The (010) facet of monoclinic In$_{3}$PAsSb [Cm] (6.5 Å film) was studied in LDA, where its VBM depth below vacuum equals 5.06 eV. Within HSE06, the (10-10) facet of w-InN (6.1 Å film) is found to have a VBM depth below vacuum of 5.71 eV. Within PBE+D3(BJ), the (100) facet of orthorhombic InGaP$_{2}$ (indium gallium phosphide) [Pmn2$_{1}$] (10.0 Å film) is found to have a VBM depth below vacuum of 5.25 eV. An ultrathin sheet of rhombohedral BiSbTe$_{3}$ [R3m] (3 layers) was studied in PBE+D3(BJ) (remark: doubtful), where its VBM depth below vacuum equals 4.68 eV. In experiments on KF (Fm-3m), the ionisation energy is 10.44 eV (photoelectric threshold). The (001) surface of KF [Fm-3m] (8.1 Å film) was studied in PBE, where its VBM depth below vacuum equals 5.99 eV. Within LAK, a (0001) surface slab of SiO$_{2}$ (about 7 Å thick) is found to have a VBM depth below vacuum of 8.90 eV. The (110) facet of zircon-type ScAsO$_{4}$ [I4$_{1}$/amd] (4.8 Å film) was studied in LDA, where its VBM depth below vacuum equals 8.02 eV. The (100) surface of β-Ga2O3 [C2/m] (6.1 Å film) was studied in PBE, where its VBM depth below vacuum equals 7.06 eV. The (11-20) surface of Cs2AgGaCl6 [P-3m1] (14.8 Å film) was studied in PBE+D3(BJ), where its VBM depth below vacuum equals 5.63 eV. The (11-20) facet of trigonal GeSi$_{3}$ [P3m1] (5.8 Å film, hydrogen-capped) was studied in LDA, where its VBM depth below vacuum equals 5.27 eV. A sheet of Sb2S3 [C2/m] (2 layers) was studied in HSE06@PBE, where its VBM depth below vacuum equals 6.25 eV. Within r2SCAN, the (111) facet of antifluorite Mg$_{2}$Pb (12.0 Å film) is found to have a VBM depth below vacuum of 3.39 eV. The (100) facet of monoclinic Mg$_{5}$Zn$_{2}$O$_{7}$ (magnesium zinc oxide) [C2/m] (9.4 Å film) was studied in PBEsol, where its VBM depth below vacuum equals 4.68 eV. The (111) facet of antifluorite Mg$_{2}$Ge (14.8 Å film) was studied in PBEsol+D3(BJ), where its VBM depth below vacuum equals 2.90 eV. Within PBE, an ultrathin sheet of monoclinic WMoS$_{4}$ (tungsten molybdenum sulfide) [C2/m] (2 layers) is found to have a VBM depth below vacuum of 5.37 eV. The (010) facet of monoclinic Zn$_{6}$SSe$_{5}$ [Cm] (18.1 Å film) was studied in HSE06@PBE, where its VBM depth below vacuum equals 6.42 eV.